Computed values

| Compound | Symmetry | Case | Method | Remark | Highest-frequency Γ mode without LO–TO splitting [cm^-1] |
|---|---|---|---|---|---|
| BeCuInSe$_3$ | #8 | - | r2SCAN | without LO-TO splitting | 503 |
| ScMn$_5$ | #216 | - | HSE06 | not the ground state; doubtful; without LO-TO splitting | 257 |
| RbIn$_4$ | #139 | - | HSEsol | without LO-TO splitting | 162 |
| Ti$_2$Cr | #63 | (001) in-plane biaxial strain of -1.5% | r2SCAN | without LO-TO splitting | 290 |
| NbRu$_2$Pt | #123 | - | PET-MAD-S 1.6 (machine-learned potential) | without LO-TO splitting | 206 |
| La3Y2LuSb3As3 | Cm | - | PBEsol | without LO-TO splitting | 176 |
| In$_2$CuO$_4$ | #139 | - | MACE-MPA-0 (machine-learned potential) | without LO-TO splitting | 734 |
| zinc indium selenide | #111 | (001) in-plane biaxial strain of +1% | PBEsol | without LO-TO splitting | 208 |
| CsLiMnTe2 | I-4m2 | -1.6% biaxial strain in the (001) plane | r2SCAN | not the ground state; without LO-TO splitting | 322 |
| Ti$_6$Mn$_4$CoPd | #139 | - | PBEsol | without LO-TO splitting | 345 |
| ScPt$_2$Al$_3$ | #191 | lattice fixed to that of YPt$_2$Al$_3$ | PET-OMAD-S (machine-learned potential) | without LO-TO splitting | 470 |
| AgInSn$_2$ | #123 | sheared by +2.25% between the [100] and [001] axes | HISS | without LO-TO splitting | 106 |